Computed values

crystal, space group, theory, result
CaO5V2, Cmcm, HSE06, reciprocal of the direction-averaged inverse hole effective mass 6.413 mₑ; largest local magnetic moment (spin contribution) 0.774 μ_B
CsHSe, P2_1/m, r²SCAN, reciprocal of the direction-averaged inverse hole effective mass 1.038 mₑ